DFT results

formula  system  theory  remark  stable charge across the gap of 4H-SiC [e]
oxygen interstitial (O_i) in the vicinity of the Al$_2$O$_3$–4H-SiC(0001) interface  4.6 Å into the amorphous Al2O3 from interface 2, the C face, (000-1), of 4H-SiC against Al2O3, bonded to 3 Al at charge -2  TASK  one site in one model; shallow levels aren't counted  -2
C_Si near the nitrided SiO$_2$/4H-SiC(11-20) interface  interface 1, 6.8 Å inside the 4H-SiC  HISS  one site in one model; shallow levels aren't counted  0.00